{"compound": "monoclinic La3RuTe", "space_group": "C2/m", "system": "point defect I_Te, 1/6 substitution", "method": "TM", "remark": "doubtful: the cells may differ in a second way, such as a distortion that only some of them made, so their differences needn't come from the stated change", "density of states N(E) averaged over approximately EF ± 0.4 eV [states/eV per atom]": 0.735}
{"compound": "tetragonal Cr8N", "space_group": "P42/mnm", "system": "point defect N_Cr⁰ (8-fold site), supercell of 36 atoms", "method": "DFT (LDA)", "remark": "doubtful: the cells may be in different spin or electronic states, so their differences needn't come from the stated change", "density of states N(E) averaged over approximately EF ± 0.4 eV [states/eV per atom]": 0.979}
{"compound": "Sc3Pd4Ag", "space_group": "R-3m", "system": "W substituting for Sc (8-fold site), 1 in 12", "method": "r2SCAN+SOC", "density of states N(E) averaged over approximately EF ± 0.4 eV [states/eV per atom]": 0.586}
{"compound": "orthorhombic SrIrIn2Ga2", "space_group": "Pmma", "method": "DFT-r2SCAN", "density of states N(E) averaged over approximately EF ± 0.4 eV [states/eV per atom]": 0.270}